compound; space group; case; experiment; theory; remark; result
W2TeO9; Cmmm, no. 65; -; -; GGA-PBE; doubtful; hole eff. mass (directional harmonic avg.) 1.727 m_0
lead mercury telluride Pb3Hg2Te5; C2/m, no. 12; -; -; vdW-DF-cx; -; calculated bandgap 0.00 eV
SiGe; Imm2, no. 44; -; -; GFN1-xTB (tight binding); -; "modulus of rigidity (Hill average) 29.63 GPa; E_VRH 78.09 GPa; νH 0.318; Vickers hardness HV from an empirical formula 4.474 GPa; longitudinal acoustic velocity (polycrystalline average) 5.677 km/s; speed of sound (shear waves, polycrystal) 2.934 km/s"
3C-SiC; F-43m; -; formation enthalpy -65.27 kJ/mol (β, 298.15 K); LAK; doubtful: it includes the strain energy of another functional's geometry; formation energy per atom -0.30 eV/atom
WO3 (tungsten trioxide); P4/nmm, no. 129; biaxial ε∥ = -1.5%, (001) plane; WO3 (P21/c): band gap 2.8 eV (n-type); HSE06@PBE; -; calculated bandgap 2.23 eV
potassium manganese selenide K6MnSe4; P63mc, no. 186; ferromagnetically ordered; -; GGA-PBEsol; -; total magnetic moment per atom 0.45 μB/atom
cobalt vanadium rhodium oxide CoVRhO4; Imma, no. 74; -; -; r2SCAN meta-GGA; -; highest spin moment of any atom 2.590 μB
tungsten vanadium nitride W4VN5; I4/m, no. 87; -; -; SevenNet-l3i5 (machine-learned potential); -; softest optical mode frequency at q = 0 (negative if unstable) 28.29 cm⁻¹